We ran r²SCAN on an O atom (of a hydroxyl; neighbours Zn at 1.94 Å (which has 4 O), In at 2.13 Å (3 O); H at 0.979 Å; 0.98 Å from the defect) at interstitial H (charge -1; as a hydroxyl; nearest metals Zn at 2.6 Å, In at 2.7 Å, Ga at 2.8 Å, Zn at 2.8 Å and In at 2.8 Å) in amorphous indium gallium zinc oxide with an atomic ratio of In:Ga:Zn = 5:1:6 (remark: such values missed their lab check; a learned potential made the glass; it may ionize in a larger cell; metals trap two of the electrons, and in HSE06 such forms are almost never as stable as charge +1; the sign means little, as η is near 1) and found that its quadrupole coupling C_Q of ¹⁷O is 6.86 MHz and its field-gradient asymmetry η is 0.91.

We ran r²SCAN on the W_Si defect in 3C-carborundum (space group F-43m) (total magnetic moment 1 μB for q = +1 and 2 μB for q = 0) (remark: such values missed their lab check) and found that its emission width at 0 K (hole capture at charge 0) is 0.38 eV.